Computed values

Ba2TiGe2O8 (P4bm) / at 0 K, r2SCAN / largest clamped electro-optic coefficient 6.04 pm/V / maximum clamped electro-optic figure of merit n³r 35.6 pm/V / maximum ratio of clamped n³r to the dielectric constant in the field direction 2.04 pm/V
thallium zinc fluoride (TlZnF3) (Pm-3m) / at 0 K, the Pockels tensor / largest clamped electro-optic coefficient 0.00 pm/V / clamped (n³r/ε)_max with ε along the field 0.00 pm/V / largest product of refractive index cubed and clamped Pockels coefficient 0.00 pm/V
CsSb4F13 (C2) / at 0 K, r2SCAN / largest clamped electro-optic coefficient 6.83 pm/V / maximum clamped electro-optic figure of merit n³r 27.1 pm/V / maximum ratio of clamped n³r to the dielectric constant in the field direction 2.25 pm/V
Bi2AlSe2BrCl4 (P-1) / at 0 K, the Pockels tensor / largest clamped electro-optic coefficient 0.00 pm/V / clamped (n³r/ε)_max with ε along the field 0.00 pm/V / largest product of refractive index cubed and clamped Pockels coefficient 0.00 pm/V
sodium lanthanum ruthenium hydride (NaLaRuH6) (F-43m) / at 0 K, r2SCAN / largest clamped electro-optic coefficient 9.93 pm/V / maximum clamped electro-optic figure of merit n³r 108.1 pm/V / maximum ratio of clamped n³r to the dielectric constant in the field direction 9.11 pm/V
lutetium bismuth scandium oxide (LuBi2ScO6) (R3) / at 0 K, r2SCAN+D4 / largest clamped electro-optic coefficient 17.55 pm/V / largest product of refractive index cubed and clamped Pockels coefficient 213.6 pm/V / clamped (n³r/ε)_max with ε along the field 6.71 pm/V
LiMgAs (F-43m) / at 0 K, r2SCAN+rVV10 / largest clamped electro-optic coefficient 2.00 pm/V / maximum clamped electro-optic figure of merit n³r 35.4 pm/V / maximum ratio of clamped n³r to the dielectric constant in the field direction 3.18 pm/V
AgAlSnS4 (I-4) / at 0 K, r2SCAN+rVV10 / largest clamped electro-optic coefficient 4.44 pm/V / largest product of refractive index cubed and clamped Pockels coefficient 58.7 pm/V / clamped (n³r/ε)_max with ε along the field 7.36 pm/V
BaZn3V2O8(OH)2 (R-3m) / at 0 K, the Pockels tensor / largest clamped electro-optic coefficient 0.00 pm/V / maximum ratio of clamped n³r to the dielectric constant in the field direction 0.00 pm/V / maximum clamped electro-optic figure of merit n³r 0.0 pm/V
AgGaSiSe4 (I-4) / at 0 K, r2SCAN / largest clamped electro-optic coefficient 5.17 pm/V / largest product of refractive index cubed and clamped Pockels coefficient 86.5 pm/V / clamped (n³r/ε)_max with ε along the field 9.36 pm/V
sodium lithium niobium oxide (NaLiNb2O6) (R3) / at 0 K, r2SCAN+rVV10 / largest clamped electro-optic coefficient 30.61 pm/V / maximum clamped electro-optic figure of merit n³r 314.3 pm/V / maximum ratio of clamped n³r to the dielectric constant in the field direction 11.55 pm/V
NaBiP2Se6 (P2_1) / at 0 K, r2SCAN+rVV10 / largest clamped electro-optic coefficient 7.16 pm/V / maximum clamped electro-optic figure of merit n³r 163.6 pm/V / maximum ratio of clamped n³r to the dielectric constant in the field direction 6.09 pm/V
NaNbOF4 (C2) / at 0 K, r2SCAN+rVV10 / largest clamped electro-optic coefficient 29.07 pm/V / largest product of refractive index cubed and clamped Pockels coefficient 152.8 pm/V / clamped (n³r/ε)_max with ε along the field 14.59 pm/V
Li2NbOF5 (Cm) / at 0 K, r2SCAN / largest clamped electro-optic coefficient 5.02 pm/V / maximum ratio of clamped n³r to the dielectric constant in the field direction 2.34 pm/V / maximum clamped electro-optic figure of merit n³r 21.5 pm/V
ZnN2H4Te (P2_1) / at 0 K, r2SCAN+rVV10 / largest clamped electro-optic coefficient 1.63 pm/V / largest product of refractive index cubed and clamped Pockels coefficient 19.1 pm/V / clamped (n³r/ε)_max with ε along the field 2.87 pm/V
CaBiO2I (I4mm) / at 0 K, r2SCAN+rVV10 / largest clamped electro-optic coefficient 8.24 pm/V / largest product of refractive index cubed and clamped Pockels coefficient 91.5 pm/V / clamped (n³r/ε)_max with ε along the field 5.56 pm/V
CsWO3(IO3) (Pna2_1) / at 0 K, r2SCAN / largest clamped electro-optic coefficient 23.25 pm/V / largest product of refractive index cubed and clamped Pockels coefficient 174.3 pm/V / clamped (n³r/ε)_max with ε along the field 7.69 pm/V
LaBiO2S (P3m1) / at 0 K, r2SCAN / largest clamped electro-optic coefficient 10.07 pm/V / maximum clamped electro-optic figure of merit n³r 170.5 pm/V / maximum ratio of clamped n³r to the dielectric constant in the field direction 4.81 pm/V
lithium barium silver selenide (LiBaAgSe2) (P3m1) / at 0 K, r2SCAN+rVV10 / largest clamped electro-optic coefficient 4.83 pm/V / largest product of refractive index cubed and clamped Pockels coefficient 68.4 pm/V / clamped (n³r/ε)_max with ε along the field 6.01 pm/V
CsSb(CO3)F2 (P-1) / at 0 K, the Pockels tensor / largest clamped electro-optic coefficient 0.00 pm/V / maximum ratio of clamped n³r to the dielectric constant in the field direction 0.00 pm/V / maximum clamped electro-optic figure of merit n³r 0.0 pm/V
TlSbP2Se6 (Pc) / at 0 K, r2SCAN+rVV10 / largest clamped electro-optic coefficient 8.84 pm/V / maximum clamped electro-optic figure of merit n³r 239.4 pm/V / maximum ratio of clamped n³r to the dielectric constant in the field direction 10.04 pm/V
KNbSiO5 (P4_1) / at 0 K, LDA / largest clamped electro-optic coefficient 13.20 pm/V / largest product of refractive index cubed and clamped Pockels coefficient 100.6 pm/V / maximum ratio of clamped n³r to the dielectric constant in the field direction 4.34 pm/V
Ba3Ti3O6(BO3)2 (P31m) / at 0 K, r2SCAN / largest clamped electro-optic coefficient 27.09 pm/V / largest product of refractive index cubed and clamped Pockels coefficient 258.9 pm/V / clamped (n³r/ε)_max with ε along the field 11.49 pm/V
SnB2O3F2 (P31m) / at 0 K, r2SCAN / largest clamped electro-optic coefficient 4.90 pm/V / maximum clamped electro-optic figure of merit n³r 27.8 pm/V / maximum ratio of clamped n³r to the dielectric constant in the field direction 3.40 pm/V